Computed values

Compound; Case; Theory; Remark; net Ir growth per cycle at 400 °C [atoms/nm²]
thermal ALD of Ir on Ir(111) from Ir(acac)3, then O3; doses: 10 Pa for 2 s then 100 Pa for 10 s, with 5 s purges, acac: acetylacetonate; a mean-field microkinetic model on rev-vdW-DF2 (worse than guessing on published processes); "this model missed its lab check; the model has no sink for the precursor's carbon, so any that stays limits growth; saturation is unsure, as dense layers rebuild the surface; etching; that may be false, as this functional puts deposition too far uphill; etching may be this functional's error"; -1.2